DFT results

compound  space group  method  result
GdYO$_2$Se  P3m1, no. 156  r²SCAN  ΔE to next VB (same spin) 0.00 eV
Mg$_2$TeS  R3m, no. 160  r2SCAN+rVV10  nearest-neighbour Mg–S distance 2.44 Å; nearest-neighbour Mg–Te distance 2.71 Å
Cs2KNaTe2  Ibam  r2SCAN+SOC  r2SCAN+SOC band gap 2.42 eV
Mg$_3$In$_2$Bi  P4/mmm, no. 123  r²SCAN  electric field gradient V$_{zz}$ at In -5.20 ×10²¹ V/m²; η$_Q$(In) 0.00; magnitude of e²qQ/h at the In site 97.1 MHz; highest-frequency In NQR line 16.2 MHz; electric field gradient V$_{zz}$ at Bi -32.4 ×10²¹ V/m²; η$_Q$(Bi) 0.00
AgAu2Zn  Imm2  r²SCAN  4d-projected local density of states at the Fermi level per eV per silver atom 0.053; 5d-projected local density of states at the Fermi level per eV per gold atom 0.066; 3d-projected local density of states at the Fermi level per eV per zinc atom 0.005
Rb$_3$ScSb$_2$Te$_6$  C2/m, no. 12  r2SCAN+rVV10  electron effective mass m$_e$* along the a direction 0.38 m_e; m$_e$* along b 0.38 m_e; out-of-plane (⊥ ab) electron effective mass m* 7.5 m_e
CaMg$_4$Zn$_2$  P4$_2$/mnm, no. 136  r²SCAN  average net Bader charge per Ca atom 1.38 e; average net Bader charge per Mg atom 1.13 e; average net Bader charge per Zn atom -2.86 e
La3Pd2Ge4  C2/m  r²SCAN  mean atomic volume 23.3 Å^3/atom
Mg$_{10}$Zn$_3$In$_3$  P$\bar{6}$2m, no. 189  r²SCAN  average net Bader charge per Mg atom 1.40 e; average net Bader charge per Zn atom -2.07 e; average net Bader charge per In atom -2.54 e
WMnAl  I4mm, no. 107  r²SCAN  electric field gradient V$_{zz}$ at W 8.81 ×10²¹ V/m²; η$_Q$(W) 0.03; electric field gradient V$_{zz}$ at Mn -1.00 ×10²¹ V/m²; η$_Q$(Mn) 0.05; magnitude of e²qQ/h at the Mn site 8.01 MHz; highest-frequency Mn NQR line 2.40 MHz
MgHf$_4$Ru$_5$  P4/mmm, no. 123  r²SCAN  ε$_2$^inter(3 eV) 18; ε$_2$^inter(5 eV) 12
Rb3BrF2  Immm  r2SCAN+rVV10  average net Bader charge per Rb atom 0.87 e; average net Bader charge per Br atom -0.83 e; average net Bader charge per F atom -0.88 e
Nb2Ru5CuB2  P4/mbm  r²SCAN  4d-projected local density of states at the Fermi level per eV per niobium atom 0.57; 4d-projected local density of states at the Fermi level per eV per ruthenium atom 0.83; 3d-projected local density of states at the Fermi level per eV per copper atom 0.66; 2p-projected local density of states at the Fermi level per eV per boron atom 0.10
CsLuCr$_2$O$_8$  P$\bar{3}$m1, no. 164  r2SCAN shifted to the HSE06 gap  zero-frequency electronic refractive index 1.89; optical dielectric constant 3.59; index of refraction n for 589 nm light 1.97; optical birefringence (λ → ∞) 0.018; birefringence at 589 nm 0.012; V$_d$ 16
Hf$_8$N$_5$  P$\bar{4}$m2, no. 115  r²SCAN  D(E$_F$) with spin-orbit interaction 0.44 per eV per atom; cohesive energy E$_c$ including the spin-orbit interaction 7.02 eV/atom
C12H21N2NaS  P-1  r2SCAN+rVV10  electron effective mass m$_n$* (density of states) 11 m_e; conduction band effective density of states N$_c$ at 300 K 9.7e+20 cm⁻³; gap to the next-higher conduction band 0.07 eV; valence-band hole effective mass 11 m_e; hole DOS mass m$_{dh}$ 9.6 m_e; valence-band effective DOS at 300 K 7.4e+20 cm⁻³